Mg2Cu3Ga in R-3m, (20-25) surface; r2SCAN; γ<sub>surf</sub> 1.46 J m⁻²
CdGa7Al7PbAs16 in C2, (100) surface; r2SCAN; γ<sub>surf</sub> 0.72 J m⁻²
Ca3PI3 in I4132, (110) surface; r2SCAN; γ<sub>surf</sub> 0.29 J m⁻²
hexagonal TiCoGe (11-20) surface in P-62m; r2SCAN; γ<sub>surf</sub> 2.37 J m⁻²
LiRh2O4 in P21/c, (012) surface; r2SCAN (remark: may be polar); γ<sub>surf</sub> 1.36 J m⁻²
cubic Ta<sub>2</sub>O<sub>5</sub> (2 1 1) surface in Pm-3m; r2SCAN; γ<sub>surf</sub> 0.44 J m⁻²
trigonal Al<sub>4</sub>Si<sub>13</sub>C<sub>15</sub>PN<sub>3</sub> (0001) surface in P3; r2SCAN (remark: may be polar); γ<sub>surf</sub> 3.34 J m⁻²
trigonal Cs<sub>3</sub>BiV<sub>2</sub>O<sub>8</sub> (01-11) surface in P-3m1; r2SCAN; γ<sub>surf</sub> 0.32 J m⁻²
PrNiSn₃(110) surface in Cmmm, spin-restricted; r2SCAN; γ<sub>surf</sub> 0.91 J m⁻²
SmAu₄Si₂ (041) in Cmmm; r2SCAN; γ<sub>surf</sub> 0.94 J m⁻²
monoclinic TiGe<sub>3</sub>Si<sub>8</sub>N<sub>16</sub> (0 0 1) surface in Pm; r2SCAN (remark: may be polar); γ<sub>surf</sub> 2.31 J m⁻²
CeGe₇O₁₆ (201) in P1; r2SCAN (remark: perhaps lowered by a distortion); γ<sub>surf</sub> 0.91 J m⁻²